Calculated properties

BN (F-43m), C on B's site next to C on B's site, charge +1, spin 1/2, about Cs symmetry, nucleus: B with 4 N at 1.55 to 1.57 Å, 2.35 Å from the atom with the most spin, mean of 2 alike / DD-PBE0 on HSE06 geometries / isotropic hyperfine parameter a for ¹¹B: 19.0 MHz / ¹¹B anisotropic hyperfine constant b (A∥ = a + 2b): 1.56 MHz / ¹¹B nuclear quadrupole coupling eQV_zz/h: 0.40 MHz / spin-up minus spin-down electron count in the atom's Voronoi cell: 0.020 electrons